DFT results

We ran r²SCAN on an O atom (bonded to 4 In; 2.07 Å from the defect) at interstitial H (charge -1; as a hydroxyl; nearest metals In at 2.4 Å, In at 2.5 Å, In at 2.8 Å, In at 2.9 Å and In at 2.9 Å) in amorphous multicomponent oxide with In, Ga and Zn cations in a mole ratio of 4:1:1 (remark: not checked against measurements; a learned potential made the glass; it may ionize in a larger cell; metals trap two of the electrons, and in HSE06 such forms are almost never as stable as charge +1; includes a lasting rearrangement of the glass; without the cell's charged background, about 0.2 eV higher per unit of positive charge; with the core hole its sign may differ) and found that its initial-state contribution to the O 1s binding energy shift from the average over O atoms in the defect-free film is 0.04 eV and its defect-induced initial-state shift in the O 1s binding energy of the same atom is -0.09 eV.